DFT results

## chalcopyrite InGaP2 [I-42d]
r²SCAN+rVV10 results
net magnetic moment μ: 0.00 μB per atom

## triclinic iron palladium fluoride (FePdF<sub>5</sub>) [P-1]
r2SCAN results
maximum on-site magnetic moment: 3.87 μB
energy by which FM order is favored over the best competing order: 19 meV per magnetic atom

## trigonal lithium calcium iron fluoride (LiCaFeF<sub>6</sub>) [P-31c], element: Li
r²SCAN+U results
energy above hull (E<sub>hull</sub>) of the Li-free host framework: 20 meV per atom

## orthorhombic potassium platinum telluride (K<sub>2</sub>PtTe) [Cmcm]
r²SCAN+rVV10 results
density: 5.61 g cm⁻³
atomization energy per atom: 3.35 eV/atom

## orthorhombic lead manganese fluoride (Pb<sub>2</sub>MnF<sub>6</sub>) [Fmm2]
r²SCAN+U results
net magnetic moment μ: 0.00 μB per atom

## tetragonal Zr-Cd compound ZrCd [P4/nmm]
the RPA on formation and cohesion (on PBEsol's orbitals) results
remark: from hcp Zr
RPA formation energy: -0.14 eV/atom

## cubic Y-Ni-Sn compound YNi<sub>4</sub>Sn [F-43m]
PBEsol+Gutzwiller results
mass enhancement in the Gutzwiller approximation: 1.07
electronic specific heat coefficient per formula unit (Gutzwiller approximation): 10.4 mJ/(mol K²)
√⟨m_z²⟩ on the most magnetic site (DFT+Gutzwiller): 0.83 μB

## monoclinic cesium cobalt oxide (Cs<sub>3</sub>CoO<sub>4</sub>) [C2/m]
r²SCAN+U results
theoretical smallest direct gap: 0.74 eV

## N3S3Cl3 [P21/m]
r²SCAN+D4 results
formation energy: 0.21 eV/atom

## orthorhombic tantalum nickel silicide (Ta<sub>4</sub>Ni<sub>5</sub>Si<sub>3</sub>) [Amm2]
PBE results
net magnetic moment μ: 0.03 μB per atom

## tetragonal Sr-Pt-Pb compound SrPtPb<sub>3</sub> [I4mm]
r2SCAN results
formation energy: -0.47 eV/atom

## cubic manganese nickel copper antimonide (Mn<sub>4</sub>Ni<sub>3</sub>CuSb<sub>4</sub>) [P-43m]
r2SCAN results
net magnetic moment μ: 1.42 μB per atom